Q: What does DFT (PBEsol) give for the (100) surface of BaFe2PAs (I4mm) (3.8 Å film) (remark: doubtful)?
A: The surface energy is 1.56 J/m².

Q: What does PBE+D3(BJ) give for ZnCd3Se4 (I-42m)?
A: The volume is 23.4 Å³ per atom.

Q: What does DFT-LDA give for a (110)-oriented surface of CaV2O6 (C2/m, #12) (13.7 Å thick film)?
A: The electron affinity is 5.13 eV.

Q: What does DFT (PBEsol) give for TiIrO4 (P21/c, #14)?
A: The formation energy is -1.95 eV per atom.

Task: estimate the PBE+D3(BJ) result for a nanosheet of Hf3S5Se (R3, #146) (1-layer slab).
Answer: electron affinity 5.08 eV

Task: estimate the MEAM (force field) result for MnFeCo2 (P4mm, #99).
Answer: elastic constant C44 80.79 GPa, Poisson's ratio (Hill average) 0.344, longitudinal speed of sound in a polycrystal 5.657 km/s, transverse speed of sound in a polycrystal 2.756 km/s and elastic Debye temperature 408.3 K

Q: What does PBE+D3(BJ) give for In3AlGa2N6 (Cm)?
A: The hole mass (harmonic mean over directions) is 0.266 m_e and the energy of mixing from InGaN2 and InAlN2 in the Cm structure is 6.310 meV/atom.

Task: estimate the DFT-LDA result for a (010)-oriented surface of Si4CGe3 (Cm, #8) (9.2 Å thick film).
Answer: mean distance to the nearest neighbour 2.113 Å, distance between the film's outermost nuclei 8.488 Å and shortest distance between two atoms 1.784 Å

Q: What does SevenNet-0 (machine-learned potential) give for GeTiO4 (P312, #149)?
A: The volume is 22.1 Å³ per atom.

Task: estimate the BLYP result for a nanosheet of WSTe (R3m, #160) (3-layer-thick film).
Answer: computed band gap 0.00 eV

Q: What does PET-OMat-S (machine-learned potential) give for Sb substituting for Si in SrAlSi (P-6m2) (1 in 8)?
A: The substitution energy is 0.13 eV.

Q: What does DFT (PBEsol) give for a (010)-oriented surface of TaNbP2 (Imm2, #44) (5.0 Å thick film)?
A: The work function is 4.66 eV.

Task: estimate the DFT (PBE) result for a (110)-oriented surface of cubic elpasolite Rb2KCrF6 (12.7 Å thick film).
Answer: magnetic moment 0.30 μB per atom

Task: estimate the DFT (PBEsol) result for the (100) surface of WTiO4 (I-4m2) (3.9 Å film).
Answer: mean distance to the nearest neighbour 1.848 Å, distance between the film's outermost nuclei 2.901 Å and shortest distance between two atoms 1.767 Å

Task: estimate the DFT (PBEsol) result for the neutral In vacancy (VIn) (next to 6 Te) in In2GaTe2Se (P3m1, #156) (24-atom simulation cell).
Answer: density of states within about 0.4 eV of the Fermi level 0.380 states/eV per atom

Q: What does r2SCAN meta-GGA give for a (010)-oriented surface of TaNbAl6 (C2/m, #12) (9.6 Å thick film)?
A: The surface energy is 2.17 J/m².

Task: estimate the HSEsol result for AlGaMgO4 (R3m).
Answer: computed smallest direct gap 4.352 eV

Task: estimate the DFT (PBE) result for Na2Pb7 (P-3m1, #164).
Answer: density 7.923 g/cm³, mean distance to the nearest neighbour 3.388 Å, lattice constant a 6.767 Å, lattice constant c 7.909 Å and mean distance from Na to its 18 nearest neighbours 4.116 Å

Task: estimate the MACE-MPA-0 (machine-learned potential) result for a (0001)-oriented surface of rh-In2O3 (9.8 Å thick film).
Answer: surface energy 1.13 J/m²

Task: estimate the DFT (PBEsol) result for the neutral Cr vacancy (VCr) in CrGaO3 (R3c, #161) (40-atom simulation cell).
Answer: net spin moment of the cell 18 μB and largest spin moment on one atom 2.711 μB

Task: estimate the PET-OMAD-S (machine-learned potential) result for In2Ga2AsN3 (Fmm2, #42).
Answer: shear modulus (Hill average) 52.97 GPa, Young's modulus (Hill average) 138.1 GPa, highest zone-centre vibration of the computed cell 557.2 cm⁻¹ and energy of mixing from InGaAs2 and InGaN2 in the P-4m2 structure 156.3 meV/atom

Task: estimate the r2SCAN meta-GGA result for a (100)-oriented surface of Pb5S4Se (C2/m, #12) (18.5 Å thick film).
Answer: ionization energy 4.67 eV

Q: What does HSE06 hybrid DFT give for the (11-20) surface of B2NP (P3m1) (7.2 Å film)?
A: The computed smallest direct gap is 1.974 eV.

Q: What does DFT-LDA give for a (110)-oriented surface of B2 ZrRu (Pm-3m, #221) (13.7 Å thick film)?
A: The density of states within about 0.2 eV of the Fermi level is 0.608 states/eV per atom.